Calculated properties

CdHgSTe [P4/mmm] by PBEsol => unit cell dimension a 4.044 Å, cell length c 5.841 Å, ρ 8.218 g/cm3, ⟨d$_{NN}$⟩ 2.859 Å, minimum first-shell coordination distance d$_{min}$ of Hg 2.859 Å, longest Hg–X distance (X = first-shell neighbor) 2.921 Å
manganese iridium aluminum boride (Mn$_2$Ir$_5$AlB$_2$) [P4/mbm] by PBE => unit cell dimension a 9.385 Å, cell length c 2.921 Å
hafnium palladium telluride (HfPdTe$_4$) [P2/m] by r²SCAN+rVV10 => unit cell dimension a 6.319 Å, length of lattice vector b 4.017 Å, cell length c 6.722 Å, ρ 7.742 g/cm3, ⟨d$_{NN}$⟩ 2.768 Å, conventional-cell β 91.45 degrees
Cs$_2$AgBiIBr$_5$ [I4mm], pressure: 2 GPa by PBEsol => unit cell dimension a 7.765 Å, cell length c 11.28 Å, ρ 5.417 g/cm3, ⟨d$_{NN}$⟩ 2.948 Å, minimum first-shell coordination distance d$_{min}$ of Br 2.658 Å, longest Br–X distance (X = first-shell neighbor) 2.822 Å
copper by PBE => unit cell dimension a 3.632 Å, ρ 8.811 g/cm3, ⟨d$_{NN}$⟩ 2.568 Å [measured: a = 3.61 Å (fcc, 298 K), density = 8.92 g/cm³ (fcc, 298 K)]
intermetallic Ag$_2$In [Cm] by r2SCAN => unit cell dimension a 14.46 Å, length of lattice vector b 3.152 Å, cell length c 5.034 Å, ρ 9.608 g/cm3, ⟨d$_{NN}$⟩ 2.916 Å, conventional-cell β 95.26 degrees
SnGe [P3m1], -1.2% biaxial strain in the (0001) plane by PBEsol => unit cell dimension a 4.257 Å, cell length c 14.32 Å, ρ 5.654 g/cm3, ⟨d$_{NN}$⟩ 2.599 Å, minimum first-shell coordination distance d$_{min}$ of Sn 2.622 Å, longest Sn–X distance (X = first-shell neighbor) 2.795 Å
Cd$_2$AsCl [P3m1] by PBE => unit cell dimension a 4.495 Å, cell length c 7.073 Å, ρ 4.498 g/cm3, ⟨d$_{NN}$⟩ 2.641 Å
CrSBr, sheet, -1.2% uniaxial strain in its plane, at right angles to a shortest lattice vector by r2SCAN => unit cell dimension a 3.539 Å, length of lattice vector b 4.695 Å, ⟨d$_{NN}$⟩ 2.430 Å, thickness between the outermost atoms 5.626 Å, minimum first-shell coordination distance d$_{min}$ of Cr 2.390 Å, longest Cr–X distance (X = first-shell neighbor) 2.512 Å
intermetallic CoCu$_3$ [Pmmm], under biaxial strain of +2% in the (001) plane by PBEsol => unit cell dimension a 2.503 Å, length of lattice vector b 3.671 Å, cell length c 4.960 Å, ρ 9.091 g/cm3, ⟨d$_{NN}$⟩ 2.464 Å, minimum first-shell coordination distance d$_{min}$ of Cu 2.449 Å
Y3Sc2InN6 [P2/m], +0.75% uniaxial strain along [100] by PBEsol => unit cell dimension a 5.788 Å, length of lattice vector b 3.328 Å, cell length c 8.139 Å, ρ 5.885 g/cm3, ⟨d$_{NN}$⟩ 2.322 Å, minimum first-shell coordination distance d$_{min}$ of Sc 2.293 Å
BaSrZrHfO$_6$ [Pmmm], pressure: 5 GPa by PBEsol => unit cell dimension a 4.103 Å, length of lattice vector b 5.806 Å, cell length c 5.809 Å, ρ 7.087 g/cm3, ⟨d$_{NN}$⟩ 2.216 Å, minimum first-shell coordination distance d$_{min}$ of Sr 2.883 Å
zirconium disilicide [I4/mmm] by PBE => unit cell dimension a 3.285 Å, cell length c 9.184 Å, ρ 4.938 g/cm3, ⟨d$_{NN}$⟩ 2.668 Å [measured: ZrSi2 (orthorhombic, Cmcm): density = 4.87 g/cm³]
Sn2S3Se [P3m1] by PBE+D3(BJ) => unit cell dimension a 3.706 Å, cell length c 11.68 Å, ρ 4.930 g/cm3, ⟨d$_{NN}$⟩ 2.609 Å, minimum first-shell coordination distance d$_{min}$ of S 2.590 Å, longest S–X distance (X = first-shell neighbor) 2.597 Å
TaSi3C4 [P3m1], -3% uniaxial strain along [11-20] by r2SCAN => unit cell dimension a 3.128 Å, cell length c 21.23 Å, ρ 5.891 g/cm3, ⟨d$_{NN}$⟩ 1.910 Å, minimum first-shell coordination distance d$_{min}$ of Si 1.880 Å, longest Si–X distance (X = first-shell neighbor) 1.914 Å
Cr2WMoN4 [P3m1], -1% biaxial strain in the (0001) plane by PBE => unit cell dimension a 2.771 Å, cell length c 10.95 Å, ρ 10.03 g/cm3, ⟨d$_{NN}$⟩ 2.079 Å, minimum first-shell coordination distance d$_{min}$ of W 2.114 Å, longest W–X distance (X = first-shell neighbor) 2.117 Å
intermetallic Ni$_3$Zn$_3$Sn$_2$ [Pmm2], -1% axial strain in the [001] direction by PBE => unit cell dimension a 4.354 Å, length of lattice vector b 5.721 Å, cell length c 4.850 Å, ρ 8.379 g/cm3, ⟨d$_{NN}$⟩ 2.567 Å, minimum first-shell coordination distance d$_{min}$ of Ni 2.488 Å
palladium by PBEsol => unit cell dimension a 3.875 Å, ρ 12.15 g/cm3, ⟨d$_{NN}$⟩ 2.740 Å [measured: a = 3.89 Å (fcc), density = 12 g/cm³ (cubic, 293 K)]
TiHfCN [P4/mmm] by PBEsol => unit cell dimension a 3.107 Å, cell length c 4.455 Å, ρ 9.746 g/cm3, ⟨d$_{NN}$⟩ 2.197 Å, minimum first-shell coordination distance d$_{min}$ of C 2.197 Å, longest C–X distance (X = first-shell neighbor) 2.228 Å
SRO [Cmcm] by PBEsol => unit cell dimension a 3.212 Å, length of lattice vector b 9.995 Å, cell length c 7.400 Å, ρ 6.618 g/cm3, ⟨d$_{NN}$⟩ 2.089 Å, minimum first-shell coordination distance d$_{min}$ of O 1.937 Å [measured: SrRuO3 (orthorhombic, Pnma): density = 6.484 g/cm³]
CuAsF4 [Cmmm], at 8 GPa by PBEsol => unit cell dimension a 6.499 Å, length of lattice vector b 6.578 Å, cell length c 3.407 Å, ρ 4.891 g/cm3, ⟨d$_{NN}$⟩ 1.988 Å
Si$_3$C$_2$Ge [P3m1], pressure: 6 GPa by rev-vdW-DF2 => unit cell dimension a 2.991 Å, cell length c 20.19 Å, ρ 3.840 g/cm3, ⟨d$_{NN}$⟩ 1.958 Å, minimum first-shell coordination distance d$_{min}$ of C 1.839 Å, longest C–X distance (X = first-shell neighbor) 1.902 Å
BaYAgCuO$_5$ [P4mm], under biaxial strain of +0.5% in the (001) plane by PBE => unit cell dimension a 3.995 Å, cell length c 7.913 Å, ρ 6.281 g/cm3, ⟨d$_{NN}$⟩ 2.165 Å, minimum first-shell coordination distance d$_{min}$ of Y 2.430 Å, longest Y–X distance (X = first-shell neighbor) 2.435 Å
BaLuMn2O6 [Cmmm] by PBE+U => unit cell dimension a 7.673 Å, length of lattice vector b 7.967 Å, cell length c 7.722 Å